α-AlF3(01-12) with one added AlF3 unit, ligand transfer F* + Hacac → acac* + HF, which hands acac to the added Al atom (originally bonded to 5 F), 1.92 nm² cell / RPBE//r²SCAN+rVV10 (remark: r2SCAN+rVV10 missed its lab check on barriers; a higher saddle may lie on the way; a lower path may exist; the barrier may be largely the molecule's release from another site; the saddle may be that of another motion; this method's largest rise lies between other states) / ΔE‡ relative to the adsorbed state: 1.34 eV / saddle-point energy relative to the separated reactants: 0.42 eV / reverse activation barrier relative to the adsorbed products: 0.41 eV / overall energy barrier, desorption included (largest energy rise from any state to any later state): 1.41 eV
methyl-terminated amorphous SiO2 with residual OH (2.8 Si-CH3 and 1.4 OH per nm²), a model of SiOCH, methoxytrimethylsilane adsorbed, cell footprint 1.45 nm² / transition-state theory on ωB97M-V//r²SCAN+rVV10 (remark: not checked against measurements; one patch of a glass that a learned potential made; the slab may have a lower form) / Arrhenius desorption activation energy of the intact molecule at 250 °C: 0.80 eV / log10 of the molecular desorption rate constant in s⁻¹ at 150 °C: 8.6 / log10 of the molecular desorption rate constant in s⁻¹ at 250 °C: 10.5 / log10 of the molecular desorption rate constant in s⁻¹ at 350 °C: 11.7 / log10 of the molecular desorption rate constant in s⁻¹ at 450 °C: 12.5
InGaZnO4 (amorphous, quench rate = 270 K/ps), In atom (bonded to 5 O; 3.75 Å from the defect) at an O vacancy holding one H (charge +1; as H on metal; the missing O was bonded to 1 In and 3 Zn; nearest metals Zn at 1.9 Å, Zn at 2.3 Å, In at 2.6 Å, Zn at 2.9 Å and Ga at 3.2 Å) / HSE06 on r²SCAN geometries (remark: such values missed their lab check, which had only other elements; a learned potential made the glass; includes a lasting rearrangement of the glass) / indium-115 quadrupolar coupling C_Q: -204 MHz
clean Mo(110), reaction [C4H7O]* + Mo(cht)(CO)3 → [C4H7O]Mo(cht)(CO)2* + CO (Mo(cht)(CO)3 = tricarbonyl(cycloheptatriene)molybdenum) at a full inhibitor layer of butanal (bound by butanal → C4H7O* + ½ H2; 5.9 per nm²), cell footprint 1.54 nm² / rev-vdW-DF2//r²SCAN+rVV10 (remark: not checked against measurements; from a constrained structure, not a true saddle) / ΔE‡ relative to the separated reactants: 3.66 eV / ΔE‡ (from the adsorbed state): 4.12 eV